Computed values

formula, space group, system, method, real part of the refractive index at 589 nm including spin-orbit effects (provided the direct gap exceeds the photon energy), "birefringence at 589 nm (if below the direct band gap, with SOC)"
SrHgTi2O6, "P4_2/nmc, no. 137", "gap: HSE06, wavelength: 589, thickness: 500", "r2SCAN with spin-orbit coupling, by independent particles and with the shift to HSE06's gap, at 589 nm", 2.56, 0.051
CsRbBr6, I422, "gap: HSE06, wavelength: 589, thickness: 500", "r2SCAN with spin-orbit coupling, by independent particles and with the shift to HSE06's gap, at 589 nm", 2.38, 1.092
CaAc2HfS6, "P2_1/c, no. 14", "gap: HSE06, wavelength: 589, thickness: 500", "r2SCAN with spin-orbit coupling, by independent particles and with the shift to HSE06's gap, at 589 nm", 2.57, 0.055
Na4TiSe4, "Pnma, no. 62", "gap: HSE06, wavelength: 589, thickness: 500", "r2SCAN with spin-orbit coupling, by independent particles and with the shift to HSE06's gap, at 589 nm", 2.35, 0.055